Y7Ni2TeSe (No. 44), -1% uniaxial strain along [001] / SOGGA (remark: doubtful: the average over energy may be far from the value at the Fermi level itself, and can even change the other way) / DOS within ~0.4 eV of EF: 0.938 states/eV per atom
WAlO4 (No. 71) / r2SCAN meta-GGA (remark: doubtful: the cells may differ in a second way, such as a distortion that only some of them made, so their differences needn't come from the stated change) / DOS within ~0.4 eV of EF: 0.321 states/eV per atom
FeCoAl2 (No. 139) / BEEF-vdW / DOS within ~0.4 eV of EF: 0.990 states/eV per atom
TaNbRu3 (I4mm) / BEEF-vdW / DOS within ~0.4 eV of EF: 0.723 states/eV per atom
ZrTi7N4 (Amm2), +2.4% uniaxial strain along [100] / DFT-LDA / DOS within ~0.4 eV of EF: 0.563 states/eV per atom
Pd5S5O3 (Cm), on the lattice of Ni5S5O3 / HSEsol / DOS within ~0.4 eV of EF: 0.190 states/eV per atom
SrRuS3 (Pnma) / DFT (PBEsol) / DOS within ~0.4 eV of EF: 0.900 states/eV per atom / spin polarization ratio near the Fermi energy: -2.18 % / highest spin magnetic moment among all atomic sites: 0.347 μ_B
TiSn2Te6 (No. 148), R3 order with 33% unlike pairs / r2SCAN+D3(BJ) / DOS within ~0.4 eV of EF: 0.459 states/eV per atom / ΔE relative to the R-3 ordered structure (67% unlike pairs): -11.95 meV atom⁻¹